{"compound": "gas-phase transition state leading from W(CO)₅ and SiH₂Cl₂ to the oxidative-addition product WH(SiHCl₂)(CO)₅", "system": "singlet-state reaction", "method": "ωB97X-D3(BJ)", "imaginary frequency magnitude [cm-1]": 181, "Hirshfeld charge of the first reactant fragment [e]": -0.13}
{"compound": "TS for the homogeneous vapor-phase exchange of ligands that converts SiBr₄ and Zn(C₂H₅)₂ into SiBr₃CH₂CH₃ and Zn(C₂H₅)Br", "system": "singlet-state reaction", "method": "ωB97X-D3(BJ)", "imaginary frequency magnitude [cm-1]": 191, "d(Br–Zn) of the additional bond between the reactants [Å]": 2.77, "bond order (Mayer) of the additional Br···Zn bonding interaction between the reactants": 0.23, "d(Si–Zn) of the additional bond between the reactants [Å]": 2.75, "bond order (Mayer) of the additional Si···Zn bonding interaction between the reactants": 0.13, "Hirshfeld charge of the first reactant fragment [e]": -0.03}
{"compound": "transition state of the gas-phase reaction Hf(MeCp)2(CH3)2 + SiH3OH → Hf(OSiH3)(MeCp)(CH3)2 + MeCpH", "system": "singlet path; second reactant: a molecular model of a lone silanol, in its smallest model; surface modeled: silica; MeCpH: 1-methylcyclopentadiene", "method": "ωB97X-D3(BJ)", "imaginary frequency magnitude [cm-1]": 1197, "Hirshfeld charge of the first reactant fragment [e]": 0.07}
{"compound": "transition state of the gas-phase protolysis WH2Cp2 + N2H4 → WH(NH2NH)Cp2 + H2", "system": "singlet-state reaction", "method": "ωB97X-D3(BJ)", "imaginary frequency magnitude [cm-1]": 637, "d(W–H) of the additional bond between the reactants [Å]": 2.45, "bond order (Mayer) of the additional W···H bonding interaction between the reactants": 0.13, "Hirshfeld charge of the first reactant fragment [e]": -0.11}
{"compound": "transition state of the gas-phase reaction Hf(CH3)2Cp2 + SiF(OH)(OSiH3)2 → Hf(OSiF(OSiH3)2)(CH3)2Cp + CpH", "system": "singlet path; second reactant: a molecular model of a silanol beside a fluoride; surface modeled: silica", "method": "ωB97X-D3(BJ)", "imaginary frequency magnitude [cm-1]": 1224, "Hirshfeld charge of the first reactant fragment [e]": 0.09}
{"compound": "transition state of the gas-phase reaction MoOF4 + Si(OH)(OSiH3)3 → MoO(OSi(OSiH3)3)F3 + HF", "system": "singlet path; second reactant: a molecular model of a lone silanol; surface modeled: silica", "method": "ωB97X-D3(BJ)", "imaginary frequency magnitude [cm-1]": 745, "Hirshfeld charge of the first reactant fragment [e]": -0.03}
{"compound": "transition state of the gas-phase reaction Si(CH3)2(N(CH3)2)2 + B(OH)(OSiH3)2 → Si(CH3)2(N(CH3)2)(OB(OSiH3)2) + HN(CH3)2", "system": "singlet path; second reactant: a molecular model of boron's hydroxyl; surface modeled: silica", "method": "ωB97X-D3(BJ)", "imaginary frequency magnitude [cm-1]": 128, "Hirshfeld charge of the first reactant fragment [e]": 0.46}
{"compound": "the transition state of the gas-phase silylation Ir(CH2CHCHCH2)Cp + SiH4 → Ir(CH2CHCHCH2)(SiH3) + CpH", "system": "singlet path, step 1 of 2", "method": "ωB97X-D3(BJ)", "imaginary frequency magnitude [cm-1]": 190, "d(Ir–H) of the additional bond between the reactants [Å]": 2.08, "bond order (Mayer) of the additional Ir···H bonding interaction between the reactants": 0.14, "Hirshfeld charge of the first reactant fragment [e]": 0.02}
{"compound": "the transition state of the gas-phase ligand exchange Ru(CH3)Cp(CO)2 + BH3 → RuHCp(CO)2 + BH2CH3", "system": "singlet path", "method": "ωB97X-D3(BJ)", "imaginary frequency magnitude [cm-1]": 242, "d(Ru–B) of the additional bond between the reactants [Å]": 2.73, "bond order (Mayer) of the additional Ru···B bonding interaction between the reactants": 0.15, "Hirshfeld charge of the first reactant fragment [e]": 0.47}
{"compound": "TS(AlCl₃ + SiHCl₃ → Al(SiCl₃)Cl₂ + HCl, gas-phase silylation)", "system": "singlet-state reaction", "method": "ωB97X-D3(BJ)", "imaginary frequency magnitude [cm-1]": 766, "d(Al–H) of the additional bond between the reactants [Å]": 1.87, "bond order (Mayer) of the additional Al···H bonding interaction between the reactants": 0.15, "Hirshfeld charge of the first reactant fragment [e]": -0.02}
{"compound": "TS of the addition channel leading to WH(BH₂O)F₄ in the gas-phase reaction of WOF₄ with BH₃", "system": "singlet PES, step 1/2", "method": "ωB97X-D3(BJ)", "imaginary frequency magnitude [cm-1]": 159, "Hirshfeld charge of the first reactant fragment [e]": 0.16}
{"compound": "the transition state of the gas-phase silylation AlH(CH3)2 + Si2Cl6 → AlH(SiCl3)(CH3) + SiCl3CH3", "system": "singlet path", "method": "ωB97X-D3(BJ)", "imaginary frequency magnitude [cm-1]": 86, "d(Al–Cl) of the additional bond between the reactants [Å]": 2.38, "bond order (Mayer) of the additional Al···Cl bonding interaction between the reactants": 0.51, "d(Al–Si) of the additional bond between the reactants [Å]": 2.92, "bond order (Mayer) of the additional Al···Si bonding interaction between the reactants": 0.15, "Hirshfeld charge of the first reactant fragment [e]": 0.11}